{"compound": "the transition state of the gas-phase ligand exchange TiF4 + Ga(CH3)3 → Ti(CH3)F3 + Ga(CH3)2F", "system": "singlet path, step 1 of 2", "method": "ωB97X-D3(BJ)", "Ti-F distance (bond that the reaction breaks) [Å]": 1.93, "Ti-F Mayer bond order (bond that the reaction breaks)": 0.52, "Ga-C distance (bond that the reaction breaks) [Å]": 2.16, "Ga-C Mayer bond order (bond that the reaction breaks)": 0.47, "Ti-C distance (bond that the reaction forms) [Å]": 2.32, "Ti-C Mayer bond order (bond that the reaction forms)": 0.66}